Simulation summary

r2SCAN ΔSCF on r2SCAN+rVV10 geometries gives an F atom (bonded to C; one of 2 alike) of intact adsorbed CF2 on clean Si-Co-Si trilayer-terminated CoSi2(111) (adsorbate coverage of 0.91 per nm²) (remark: not checked against measurements; at best metastable, as a reacted form is lower) a core-level F 1s binding-energy shift (relative to F bonded to C in gaseous CF2, after adding the adsorbate-free surface's work function) of -4.61 eV, an initial-state part of the F 1s shift (relative to F bonded to C in gaseous CF2, after adding the adsorbate-free surface's work function) of -1.09 eV and a final-state (screening) part of the F 1s shift (relative to F bonded to C in gaseous CF2, after adding the adsorbate-free surface's work function) of -3.52 eV.
HSE06 ΔSCF on r2SCAN geometries predicts that a W dopant on an In site complexed with the F interstitial in IGZO (P2/m) (Ga and Zn ordered in rows, charge +2, on the In site with 6 O at 2.17 to 2.23 Å, atom: F with 2 In at 2.18 to 2.23 Å, 2 Zn at 2.18 to 2.65 Å and 6 O at 2.24 to 2.62 Å, part of the defect) (remark: such values missed their lab check, which had only other elements) has a core-level F 1s binding-energy shift (relative to F on O's site at charge +1) of -1.24 eV.
PBEsol ΔSCF on r2SCAN geometries gives the F interstitial complexed with the H interstitial in α-quartz silicon dioxide (charge 0, atom: F with 1 Si at 1.62 Å, part of the defect) (remark: such values missed their lab check, which had only other elements) a core-level F 1s binding-energy shift (relative to F on O's site at charge +1) of -4.61 eV.
HSE06 ΔSCF on r2SCAN+rVV10 geometries predicts that an F atom (bonded to Si of the surface; accepting an H bond from N) of reacted MoF6 (split into F5H2MoN (with NH2 from the slab, with no bond to the surface) and F (on Si)) on Si3N4(0001) (β phase, NH2: 6.0 nm⁻², NH: 6.0 nm⁻²) (adsorbate coverage of 0.67 per nm²) (remark: not checked against measurements; other products may be lower) has a core-level F 1s binding-energy shift (relative to F bonded to Mo in gaseous MoF6) of -3.57 eV.
r2SCAN ΔSCF predicts that a F dopant on an O site complexed with a F dopant on an O site in HZO (Pc) (polar orthorhombic phase, Hf and Zr in alternate (001) planes, charge -2, on the O site with 2 Zr at 2.04 to 2.16 Å and 1 Hf at 2.13 Å and the O site with 2 Zr at 2.03 to 2.16 Å and 1 Hf at 2.13 Å, atom: F with 1 Hf at 2.16 Å, 2 Zr at 2.20 to 2.37 Å, 4 O at 2.52 to 2.75 Å and 1 F at 2.53 Å, part of the defect) (remark: such values missed their lab check, which had only other elements) has a core-level F 1s binding-energy shift (relative to F on O's site at charge +1) of -0.80 eV, an initial-state part of the F 1s shift (relative to F on O's site at charge +1) of -0.68 eV and a final-state (screening) part of the F 1s shift (relative to F on O's site at charge +1) of -0.12 eV.
PBEsol ΔSCF on r2SCAN+rVV10 geometries gives an F atom (bonded to C; one of 6 alike) of intact adsorbed hexafluoroacetylacetone (enol) on bare Si0.5Ge0.5(100) in the p(2×2) buckled-dimer reconstruction (adsorbate coverage of 0.82 per nm²) (remark: not checked against measurements; one random arrangement of the alloy) a core-level F 1s binding-energy shift (relative to F bonded to C in gaseous Hhfac, 1.34 Å from its heavy neighbour) of -1.52 eV.
r2SCAN ΔSCF on r2SCAN+rVV10 geometries predicts that an F atom (bonded to In of the surface) of reacted XeF2 (split into Xe (with no bond to the surface), F (on P) and F (on In)) on InP(110) (clean surface) (adsorbate coverage of 0.68 per nm²) (remark: not checked against measurements; other products may be lower) has a core-level F 1s binding-energy shift (relative to F bonded to Xe in gaseous XeF2) of -3.85 eV, an initial-state part of the F 1s shift (relative to F bonded to Xe in gaseous XeF2) of -2.24 eV and a final-state (screening) part of the F 1s shift (relative to F bonded to Xe in gaseous XeF2) of -1.61 eV.
RPBE ΔSCF on r2SCAN+rVV10 geometries gives an F atom (bonded to 3 Ru of the surface) of reacted XeF2 (split into Xe (with no bond to the surface), F (on Ru) and HF (with H from the slab, with no bond to the surface)) on 1 ML H(fcc)/Ru(0001) (adsorbate coverage of 0.99 per nm²) (remark: not checked against measurements; other products may be lower) a core-level F 1s binding-energy shift (relative to F bonded to Xe in gaseous XeF2, after adding the adsorbate-free surface's work function) of -3.47 eV.
PBEsol ΔSCF on r2SCAN+rVV10 geometries predicts that an F atom (bonded to Ta of the surface; one of 2 alike) of reacted XeF2 (split into Xe (on Ta) and 2 × F (on Ta)) on bare cubic TaN(100), distorted (coverage 0.65 per nm²) (remark: not checked against measurements; the thin slab distorts; the surface is metastable, as it has a lower form; the slab is probably too thin, so it may be 0.4 eV off; other products may be lower) has a core-level F 1s binding-energy shift (relative to F bonded to Xe in gaseous XeF2, after adding the adsorbate-free surface's work function) of -3.67 eV.
HSE06 ΔSCF on r2SCAN+rVV10 geometries gives an F atom (bonded to Al of the surface) of intact adsorbed NF3 on amorphous Al2O3 with 7.2 F per nm² (coverage 0.90 per nm²) (remark: not checked against measurements; one small patch, and a learned potential made the glass; the surface is metastable, as it has a lower form; partly dissociated, with a bond stretched by over 18%; at best metastable, as a reacted form is lower; less sure, as electrons probably drifted into a level that the hole pulls down) a core-level F 1s binding-energy shift (relative to F bonded to N in gaseous NF3) of -2.01 eV.
r2SCAN ΔSCF on r2SCAN+rVV10 geometries gives an F atom (bonded to C, and to Hf of the surface) of intact adsorbed CHF3 on amorphous HfO2 with 6.7 OH per nm² (coverage 0.84 per nm²) (remark: not checked against measurements; one small patch, and a learned potential made the glass) a core-level F 1s binding-energy shift (relative to F bonded to C in gaseous CHF3) of -1.42 eV, an initial-state part of the F 1s shift (relative to F bonded to C in gaseous CHF3) of 0.30 eV and a final-state (screening) part of the F 1s shift (relative to F bonded to C in gaseous CHF3) of -1.72 eV.
PBEsol ΔSCF on r2SCAN+rVV10 geometries predicts that an F atom (in C2F3O2; bonded to C; one of 3 alike) of the adsorbed product of the step OH* + CF3COOH → O2CCF3* + H2O on hydroxyl-covered monoclinic ZrO2(-111) with a bridging OH density of 4.5 × 10¹⁴ cm⁻² (adsorbate coverage of 0.75 per nm²) (remark: not checked against measurements; the product may have lower forms) has a core-level F 1s binding-energy shift (relative to F bonded to C in gaseous CF3COOH) of -1.51 eV.
HSE06 ΔSCF on r2SCAN+rVV10 geometries gives an F atom (bonded to Si of the surface; 2.0 Å below the adsorbate-free surface's top heavy atom) of reacted XeF2 (split into Xe (with no bond to the surface) and 2 × F (on Si)) on Si(100)-(2×1), with one Cl on each dimer atom (coverage 0.85 per nm²) (remark: not checked against measurements; other products may be lower) a core-level F 1s binding-energy shift (relative to F bonded to Xe in gaseous XeF2) of -0.20 eV.
PBEsol ΔSCF on r2SCAN+rVV10 geometries predicts that an F atom (bonded to Si of the surface) of reacted hexafluorobutadiene (split into C4F5 (on Ni and Si) and F (on Si)) on clean NiSi(010) (Pnma setting, b the shortest axis) (adsorbate coverage of 0.89 per nm²) (remark: not checked against measurements; the thin slab distorts; the surface is metastable, as it has a lower form; other products may be lower) has a core-level F 1s binding-energy shift (relative to F bonded to C in gaseous C4F6, 1.35 Å from its heavy neighbour, after adding the adsorbate-free surface's work function) of -3.98 eV.
RPBE ΔSCF on r2SCAN+rVV10 geometries predicts that an F atom (in F4W; bonded to W, and to Ru of the surface) of reacted WF6 (split into F4W (on Al and Ru) and 2 × F (on Al and Ru)) on RuAl(110) (clean surface) (adsorbate coverage of 1.00 per nm²) (remark: not checked against measurements; other products may be lower) has a core-level F 1s binding-energy shift (relative to F bonded to W in gaseous WF6, after adding the adsorbate-free surface's work function) of -3.83 eV.
HSE06 ΔSCF on r2SCAN geometries gives substitutional Sn complexed with the F interstitial in germanium (at the measured lattice, charge -1, atom: F with 1 Sn at 2.33 Å and 9 Ge at 2.47 to 2.94 Å, part of the defect) (remark: such values missed their lab check, which had only other elements; one k-point can split like atoms by about 0.3 eV) a core-level F 1s binding-energy shift (relative to interstitial F at charge -1) of 0.18 eV.
r2SCAN ΔSCF on r2SCAN+rVV10 geometries predicts that an F atom (in C4HF5, which has no bond to the surface; bonded to C; F-C 1.32 Å; one of 4 alike) of reacted hexafluorobutadiene (split into C4HF5 (with H from the slab, with no bond to the surface) and HF (with H from the slab, with no bond to the surface)) on TiN(111), with a full layer of O in the places of the next N, and H on one O in three (coverage 1.08 per nm²) (remark: not checked against measurements; an idealized termination; other products may be lower) has a core-level F 1s binding-energy shift (relative to F bonded to C in gaseous C4F6, 1.31 Å from its heavy neighbour, after adding the adsorbate-free surface's work function) of -3.63 eV, an initial-state part of the F 1s shift (relative to F bonded to C in gaseous C4F6, 1.31 Å from its heavy neighbour, after adding the adsorbate-free surface's work function) of -2.24 eV and a final-state (screening) part of the F 1s shift (relative to F bonded to C in gaseous C4F6, 1.31 Å from its heavy neighbour, after adding the adsorbate-free surface's work function) of -1.39 eV.
r2SCAN ΔSCF gives a C dopant on an O site complexed with a F dopant on an O site in c-indium sesquioxide (charge +1, atom: F with 4 In at 2.17 to 2.57 Å and 3 O at 2.73 to 2.80 Å, part of the defect) (remark: such values missed their lab check, which had only other elements) a core-level F 1s binding-energy shift (relative to F on O's site at charge +1) of -0.59 eV, an initial-state part of the F 1s shift (relative to F on O's site at charge +1) of -0.54 eV and a final-state (screening) part of the F 1s shift (relative to F on O's site at charge +1) of -0.05 eV.
RPBE ΔSCF on r2SCAN+rVV10 geometries gives an F atom (bonded to Ta; F-Ta 1.88 Å; one of 4 alike) of intact adsorbed TaF5 on Cu(111) (clean surface) (adsorbate coverage of 1.14 per nm²) (remark: not checked against measurements) a core-level F 1s binding-energy shift (relative to F bonded to Ta in gaseous TaF5, 1.84 Å from its heavy neighbour, after adding the adsorbate-free surface's work function) of -3.86 eV.
HSE06 ΔSCF on r2SCAN+rVV10 geometries predicts that an F atom (bonded to W; F-W 1.87 Å) of intact adsorbed WF6 on AlN(10-10) (clean surface) (adsorbate coverage of 1.08 per nm²) (remark: not checked against measurements; partly dissociated, with a bond stretched by over 18%; at best metastable, as a reacted form is lower; less sure, as electrons probably drifted into a level that the hole pulls down) has a core-level F 1s binding-energy shift (relative to F bonded to W in gaseous WF6) of -3.47 eV.
r2SCAN ΔSCF gives a F dopant on an O site complexed with an O vacancy defect in tetragonal germanium oxide (charge +1, atom: F with 3 Ge at 1.87 to 2.09 Å, part of the defect) (remark: such values missed their lab check, which had only other elements) a core-level F 1s binding-energy shift (relative to F on O's site at charge +1) of -0.54 eV, an initial-state part of the F 1s shift (relative to F on O's site at charge +1) of -0.40 eV and a final-state (screening) part of the F 1s shift (relative to F on O's site at charge +1) of -0.14 eV.
RPBE ΔSCF on r2SCAN+rVV10 geometries predicts that an F atom (in F3W; bonded to W, and to Mo of the surface; one of 2 alike) of the adsorbed product of the step WF4* → WF3* + F* (earlier: WF6 dissociates at its bond to F, then the fragment gives F to the face) on Mo(110) (clean surface) (adsorbate coverage of 0.89 per nm²) (remark: not checked against measurements; the product may have lower forms) has a core-level F 1s binding-energy shift (relative to F bonded to W in gaseous WF6, after adding the adsorbate-free surface's work function) of -4.20 eV.
r2SCAN ΔSCF on r2SCAN+rVV10 geometries gives an F atom (in F5Mo; bonded to Mo; F-Mo 1.85 Å) of reacted MoF6 (split into F5Mo (on O and Ti) and F (on Ti)) on clean (101)-oriented anatase-type TiO2 surface (adsorbate coverage of 0.86 per nm²) (remark: not checked against measurements; other products may be lower) a core-level F 1s binding-energy shift (relative to F bonded to Mo in gaseous MoF6) of -2.82 eV, an initial-state part of the F 1s shift (relative to F bonded to Mo in gaseous MoF6) of -1.32 eV and a final-state (screening) part of the F 1s shift (relative to F bonded to Mo in gaseous MoF6) of -1.50 eV.
HSE06 ΔSCF on r2SCAN geometries gives a F dopant on a C site in 4H-silicon carbide (4H polytype, charge +3, on the C site with 4 Si at 1.88 to 1.90 Å, atom: F with 4 Si at 1.88 to 2.33 Å, part of the defect) (remark: such values missed their lab check, which had only other elements) a core-level F 1s binding-energy shift (relative to F on C's site at charge +1) of 0.87 eV.